DFT-r2SCAN gives KCdCO$_{3}$F [P-6c2] a crystal density of 3.78 g cm⁻³, a formation energy ΔE$_{cp}$ relative to the most competing phases of -23 meV atom⁻¹ and a cohesive energy E$_{c}$ of 4.64 eV/atom.